## NiPtFe(100) surface (No. 5), 8.5-Å-thick slab
vdW-DF-cx results
WF: 5.02 eV

## AgNiSc2(110) surface (No. 123), 9.0-Å-thick slab
LDA results
WF: 3.60 eV

## ReMoTaSe6, As atom occupying a Se lattice site (next to 1 Mo and 2 Re) in a sheet, 1 of 18 replaced
GGA-PBEsol results
remark: doubtful
WF: 5.27 eV

## InSrP(100) surface (No. 62), 11.1-Å-thick slab
SCAN+rVV10 results
WF: 3.99 eV

## Cu3SbTe4 (I-42m), (100) surface, 12.1 Å film
LDA results
WF: 5.04 eV

## Ta4InSe4S4 (F-43m), (001) surface, 5.2 Å film
GGA-PBEsol results
WF: 4.45 eV

## Pt7Ag2 (P-31m), (0001) surface, 6.9 Å film
r²SCAN results
WF: 5.72 eV

## ordered Ba1.5Ca0.5Mg(110) surface (No. 123), 9.0-Å-thick slab
r²SCAN results
WF: 2.50 eV

## Sn4AgAuNi2(010) surface (No. 12), 6.1-Å-thick slab
LDA results
WF: 4.35 eV

## In2GaN3 (P-3m1), (10-10) surface, 11.0 Å film
vdW-DF results
WF: 4.90 eV

## AlFe2(0001) surface (No. 164), 10.2-Å-thick slab
LDA results
WF: 4.18 eV

## PdMnYSi2, thin film exposing the (100) face, thickness ≈ 8 Å, Cu substituted for the outermost Mn
HSE06 results
remark: doubtful
WF: 4.18 eV

## AlCuNiZr(110) surface (No. 216), 6.5-Å-thick slab
mTASK results
WF: 3.59 eV

## MoTa3As3P(010) surface (No. 8), 5.0-Å-thick slab
HSE06 results
WF: 4.43 eV

## GaTi2C(11-20) surface (No. 166), 9.1-Å-thick slab
r²SCAN results
WF: 3.31 eV

## GaIrFe(10-10) surface (No. 189), 10.3-Å-thick slab
GGA-PBEsol results
WF: 4.95 eV

## TaNbMoMn (P4mm), (110) surface, 13.2 Å film
MS0 results
remark: doubtful: the cells may be in different spin or electronic states, so their differences needn't come from the stated change
WF: 4.52 eV

## Al2CuCo(110) surface (No. 225), 6.1-Å-thick slab
GGA-PBEsol results
WF: 4.73 eV

## Sc2Cu2Sn (P4/mbm), (100) surface, 10.6 Å film
HSE06 results
WF: 3.46 eV

## RbO3(010) surface (No. 14), 8.5-Å-thick slab
GGA-PBEsol results
WF: 4.00 eV

## Hf2PSe (R3m), (11-20) surface, 7.2 Å film
LDA results
WF: 4.19 eV

## SnAuSc, thin film exposing the (10-10) face, ≈8-Å-thick layer with the outermost Au substituted by Cu, indices in the ordered crystal's lattice basis
GGA-PBEsol results
WF: 4.44 eV

## BiNa2Rb(110) surface (No. 225), 8.5-Å-thick slab
GGA-PBEsol results
WF: 3.15 eV

## VZrHfS6, In atom occupying a vanadium lattice site in a sheet, 1 of 4 replaced
HSE06 results
remark: doubtful: this k-mesh is coarse for a metal
WF: 6.95 eV